Ni3Se2S in P63/mmc, #194 by r2SCAN meta-GGA => density 6.55 g/cm³, energy above competing phases 14 meV/atom, cohesive energy 4.04 eV/atom
FeLiRb2F6 in Fm-3m, #225 by r2SCAN meta-GGA => density 4.20 g/cm³, energy above competing phases -6 meV/atom, cohesive energy 4.26 eV/atom